DFT results

According to DFT-PBEsol, Ag has a unit-cell parameter a of 4.052 Å, a density of 10.77 g/cm³, an average nearest-neighbor distance of 2.865 Å and a minimum interatomic distance of 2.865 Å. Measurements on Ag (Fm-3m) find a = 4.086 Å (fcc, 298 K) and a density of 10.5 g/cm³ (bulk).
According to DFT-PBE, Pt2Ni3Cu (P2/m) has a density of states N(E) averaged over approximately EF ± 0.2 eV of 1.520 states/eV per atom.
At the DFT-r2SCAN level, the N₂ScY (110) surface (P4/mmm) (14.2 Å thick) shows an ionisation energy of 3.3 eV.
At the DFT-PBEsol level, AsB₆N₅ (P31m) shows a static k value of 8.